formula  space group  theory  result
InBiCa₂O₆  #14  DFT (r2SCAN)  elastic constant (C44) 75.9 GPa; elastic constant (C55) 56.0 GPa; elastic constant (C66) 68.8 GPa; elastic constant (C15) -0.5 GPa; elastic constant (C25) -0.5 GPa; elastic constant (C35) 2.8 GPa
TiWCr2  Fm-3m  DFT (r2SCAN)  computed band gap 0.00 eV